DFT results

With DFT-r2SCAN, we obtain for cubic Ca2Ir2O7 (Fd-3m, cubic) an interband ε2 (3 eV) of 0.77 and an interband ε2 (5 eV) of 3.8. Calculations on monoclinic Sr2Ag2Ge (C2/c, monoclinic) with DFT-r2SCAN yield an electrons per atom (filled shells, Ag 4d) of 9.9, a band centre from the Fermi level (filled shells, Ag 4d) of -5.29 eV, an electrons per atom (filled shells, Ge 4s) of 1.7, a band centre from the Fermi level (filled shells, Ge 4s) of -8.25 eV, an electrons per atom (filled shells, Ge 4p) of 4.0 and a band centre from the Fermi level (filled shells, Ge 4p) of -2.01 eV. Calculations on Zr8NS2 (C2/m) with DFT-r2SCAN yield a mean Bader basin volume (Zr) of 19.3 Å³, a mean Bader basin volume (N) of 12.7 Å³ and a mean Bader basin volume (S) of 20.3 Å³. With DFT-r2SCAN, we obtain for tetragonal CrIrPd2 (P4/mmm, tetragonal) a resistivity times mean free path along worst axis of 7.35 ×10⁻¹⁶ Ω m². With r²SCAN+U, we obtain for tetragonal BiMnO4 (I4_1/a, tetragonal) a distance to the next valence band of its spin of 0.21 eV. Calculations on LiBa2GaO4 (P21/m) with DFT-r2SCAN yield a mean electron effective mass of 0.81 m_e. Calculations on rhombohedral AgVI3 (R-3, rhombohedral) with r²SCAN+U+rVV10 yield a nearest neighbours (Ag–I) of 2.74 Å and a nearest neighbours (V–I) of 2.87 Å. Calculations on tetragonal Y2Rh3AuGe4 (P-4m2, tetragonal) with DFT-r2SCAN yield a states at Fermi level with spin-orbit coupling of 0.53 per eV per atom. Calculations on Sc2Zr2O7 (C2/m) with r²SCAN shifted to the HSE06 gap yield a refractive index at 589 nm (nearly perpendicular to the ab plane) of 1.92, a refractive index at 589 nm (along b) of 1.94 and a refractive index at 589 nm (at 3° from a) of 1.97. With DFT-r2SCAN, we obtain for Mg5ZnGa2 (P63/mmc) a volume of 20.3 Å³/atom. Calculations on Sc2AsO2 (I4/mmm) with DFT-r2SCAN yield an absorption of a small sphere in water (400 to 700 nm) of 24 μm²/μm³ and an absorption of a small sphere in water (700 to 1350 nm) of 3.9 μm²/μm³. With r²SCAN+rVV10, we obtain for triclinic RbNp2Cl6 (P-1, triclinic) a calculated least direct gap of 1.30 eV and a calculated band gap with spin-orbit coupling of 1.30 eV.